First-principles data

Gd₂HgO₄ (C2/m, #12) / r2SCAN meta-GGA / theoretical density 8.87 g cm⁻³ / energy above the lowest-energy combination of other phases -37 meV/atom / cohesive energy (E_coh) 5.65 eV atom⁻¹
strontium chromium rhenium oxide (Sr₂CrReO₆) (Fm3̄m, #225) / r2SCAN meta-GGA / theoretical density 7.11 g cm⁻³ / energy above the lowest-energy combination of other phases -27 meV/atom / cohesive energy (E_coh) 5.77 eV atom⁻¹ / N(E_F) 0.26 per eV per atom
BaV10O17 (C2/c) / r2SCAN+U / theoretical density 5.03 g cm⁻³ / energy above the lowest-energy combination of other phases -3 meV/atom
Y₄C₅ (Pbam, #55) / r2SCAN meta-GGA / theoretical density 4.77 g cm⁻³ / energy above the lowest-energy combination of other phases 0 meV/atom / cohesive energy (E_coh) 6.53 eV atom⁻¹ / N(E_F) 0.35 per eV per atom
Ca₂Pd₂Sn (C2/c, #15) / r2SCAN+rVV10 / theoretical density 6.08 g cm⁻³ / energy above the lowest-energy combination of other phases -7 meV/atom / cohesive energy (E_coh) 4.17 eV atom⁻¹ / N(E_F) 0.63 per eV per atom
TiPdCu2 (Pmmn) / r2SCAN+rVV10 / theoretical density 8.82 g cm⁻³ / energy above the lowest-energy combination of other phases 31 meV/atom / cohesive energy (E_coh) 4.72 eV atom⁻¹ / N(E_F) 0.59 per eV per atom
2H-CdI2 (P-3m1) / r2SCAN+rVV10 / theoretical density 5.62 g cm⁻³ / energy above the lowest-energy combination of other phases -80 meV/atom / cohesive energy (E_coh) 2.09 eV atom⁻¹ [measured: density = 5.67 g/cm³ (α (C6)), cohesive energy = 126 kcal/mol (CdI2 type)]
Pb₂S₅ (P1, #1) / r2SCAN+rVV10 / theoretical density 5.58 g cm⁻³ / energy above the lowest-energy combination of other phases 92 meV/atom / cohesive energy (E_coh) 3.37 eV atom⁻¹
Li₂SrSe₂ (P3̄m1, #164) / r2SCAN+rVV10 / theoretical density 3.76 g cm⁻³ / energy above the lowest-energy combination of other phases 12 meV/atom / cohesive energy (E_coh) 3.91 eV atom⁻¹
CuCd₂GaTe₄ (I4̄2m, #121) / r2SCAN meta-GGA / theoretical density 5.79 g cm⁻³ / energy above the lowest-energy combination of other phases 25 meV/atom / cohesive energy (E_coh) 2.68 eV atom⁻¹
Pr₂Mo₂C₃ (P2₁/c, #14) / r2SCAN meta-GGA / theoretical density 7.52 g cm⁻³ / energy above the lowest-energy combination of other phases -49 meV/atom / N(E_F) 0.36 per eV per atom
BaPd5Sn3 (Cmcm) / r2SCAN meta-GGA / theoretical density 8.73 g cm⁻³ / energy above the lowest-energy combination of other phases 1 meV/atom / cohesive energy (E_coh) 4.23 eV atom⁻¹ / N(E_F) 0.40 per eV per atom
orthorhombic neodymium orthochromite / r2SCAN+U / theoretical density 7.02 g cm⁻³ / energy above the lowest-energy combination of other phases -118 meV/atom [measured: density = 7.088 g/cm³ (perovskite, from unit-cell volume)]
Ba4O3 (R-3m) / r2SCAN+rVV10 / theoretical density 5.49 g cm⁻³ / energy above the lowest-energy combination of other phases 45 meV/atom / cohesive energy (E_coh) 4.86 eV atom⁻¹ / N(E_F) 0.40 per eV per atom
Au₄In₃Sb (Pmm2, #25) / r2SCAN meta-GGA / theoretical density 12.05 g cm⁻³ / energy above the lowest-energy combination of other phases 32 meV/atom / N(E_F) 0.33 per eV per atom
Hf2Ga3C4 (P63/mmc) / DFT-LDA / theoretical density 9.66 g cm⁻³ / energy above the lowest-energy combination of other phases 291 meV/atom / N(E_F) 0.11 per eV per atom